Calculated properties

Formula, Space group, Case, Theory, Remark, ω_max(Γ) [1/cm]
Cr3W3Ge2, R32, -, HSE06 hybrid DFT, without LO-TO splitting, 306
NbAs6O12, R-3, -, SevenNet-l3i5 (machine-learned potential), without LO-TO splitting, 841
Rh5Cu4, I4/mmm, -, MACE-MPA-0 (machine-learned potential), without LO-TO splitting, 193
Zr3MoC4, R-3m, -, PET-MAD-S 1.6 (machine-learned potential), without LO-TO splitting, 651
Sr2Ti2P2OF2, I4/mmm, -, SevenNet-l3i5 (machine-learned potential), without LO-TO splitting, 432
ordered Cd0.5Hg0.25Zn0.25Se0.25Te0.75, Pmm2, -, DFT (PBEsol), without LO-TO splitting, 187
ordered Sc0.4In0.4Ga0.2N, R3m, -, PET-OMat-S (machine-learned potential), without LO-TO splitting, 612
CdY2GaO, P4/mmm, -, MACE-MPA-0 (machine-learned potential), without LO-TO splitting, 341
LuGaO3, Pm-3m, -, MACE-MPA-0 (machine-learned potential), without LO-TO splitting, 749
CuAlSiTe4, I-4, -, DFT (PBEsol), without LO-TO splitting, 347
Y3P2, R-3m, -, HSE06 hybrid DFT, without LO-TO splitting, 310
YIrAl, P-62m, -, PET-OMat-S (machine-learned potential), without LO-TO splitting, 322
Cr5Si, Cmmm, -, SevenNet-l3i5 (machine-learned potential), without LO-TO splitting, 342
CoSnNi6, P4/mmm, -, MACE-MPA-0 (machine-learned potential), without LO-TO splitting, 253
PdNi6Cu3Sn2, P-3m1, -, SevenNet-0 (machine-learned potential), without LO-TO splitting, 216
Ti2Mn2Co2GaAl, P-4m2, -, DFT-LDA, without LO-TO splitting, 374
Ti4Ru3Al, Pmmm, -, MACE-MPA-0 (machine-learned potential), without LO-TO splitting, 349
In2Zn2O5, P-3m1, -, rev-vdW-DF2, without LO-TO splitting, 504
SnPd2Te3Se3, P3m1, -, MACE-MPA-0 (machine-learned potential), without LO-TO splitting, 176
Pt4Ni3PdAu4In4, I4mm, -, PET-OMat-S (machine-learned potential), without LO-TO splitting, 209
SbPOCl8, Pnma, at 1 GPa, PET-OMat-S+D3(BJ) (machine-learned potential), without LO-TO splitting, 1092
MnInAl2, I4/mmm, -, DFT-LDA, without LO-TO splitting, 333
Y3Ga3In2N8, P2/m, -, PET-OMAD-S+D3(BJ) (machine-learned potential), without LO-TO splitting, 651
Nb3InN, Cmcm, -, PET-MAD-S 1.6 (machine-learned potential), without LO-TO splitting, 599